{"compound": "Zr2NiGe", "space_group": "P21/m", "method": "r²SCAN", "Drude plasma energy ħΩ_p [eV]": 3.21, "square root of the mean-square Fermi velocity [×10⁵ m/s]": 3.03, "ρλ [×10⁻¹⁶ Ω m²]": 15.5, "minimum plasma frequency [eV]": 2.61, "maximum plasma frequency [eV]": 3.79, "best-axis ρλ [×10⁻¹⁶ Ω m²]": 11.8}
{"compound": "CoCr2Ti3(PO4)6", "space_group": "P1", "method": "r2SCAN+U", "formation energy relative to the convex hull [meV atom⁻¹]": 51, "theoretical density [g cm⁻³]": 3.29}
{"compound": "YRh2GaSi", "space_group": "P4/nmm", "method": "r²SCAN", "elastic stiffness C11 [GPa]": 195, "elastic stiffness C12 [GPa]": 137, "elastic stiffness C13 [GPa]": 135, "elastic stiffness C33 [GPa]": 195, "elastic stiffness C44 [GPa]": 51.4, "elastic stiffness C66 [GPa]": 71.6}
{"compound": "SnSbSe4", "space_group": "P2/m", "method": "r2SCAN+rVV10", "Se 4p PDOS per atom integrated over occupied states": 4.4, "occupied Se 4p band center relative to the Fermi level [eV]": -2.79}
{"compound": "Cs2Ga3(As3O10)(AsO4)2", "space_group": "C2/c", "method": "r²SCAN", "Cs 5p PDOS per atom integrated over occupied states": 6.0, "cesium 5p band centre (filled states only, valence band top at zero) [eV]": -5.59, "Ga 4s PDOS per atom integrated over occupied states": 0.5, "gallium 4s band centre (filled states only, valence band top at zero) [eV]": -6.55, "Ga 4p PDOS per atom integrated over occupied states": 0.8, "gallium 4p band centre (filled states only, valence band top at zero) [eV]": -4.27}
{"compound": "CaAsP", "space_group": "Pm", "method": "r²SCAN", "cell volume per atom [Å^3/atom]": 21.8}
{"compound": "NiTeF6", "space_group": "R-3", "method": "r2SCAN+U", "magnetization M [μB per atom]": 0.00}
{"compound": "TlCaUCl6", "space_group": "P-31c", "method": "r2SCAN+U", "Cl 3p PDOS per atom integrated over occupied states": 5.5, "chlorine 3p band centre (filled states only, valence band top at zero) [eV]": -4.07}
{"compound": "Cr2Pd2C", "space_group": "R-3m", "method": "r²SCAN", "cell volume per atom [Å^3/atom]": 12.2}
{"compound": "Sc2MgRh5B2", "space_group": "P4/mbm", "method": "r²SCAN", "bulk modulus B [GPa]": 181}
{"compound": "hexagonal plutonium trihydride", "space_group": "P63/mmc", "method": "r²SCAN", "energy separation to the next valence band of the same spin [eV]": 0.46}
{"compound": "Pd2PtAg", "space_group": "R-3m", "method": "r²SCAN", "Pd 4d PDOS per atom integrated over occupied states": 9.3, "occupied Pd 4d band center relative to the Fermi level [eV]": -2.36, "Pt 5d PDOS per atom integrated over occupied states": 8.9, "occupied Pt 5d band center relative to the Fermi level [eV]": -3.06, "Ag 4d PDOS per atom integrated over occupied states": 9.8, "occupied Ag 4d band center relative to the Fermi level [eV]": -4.41}